Calculated properties

- WSSe, sheet, under -1% of biaxial strain in its plane: HSE06@PBE (remark: doubtful) ionisation energy 5.26 eV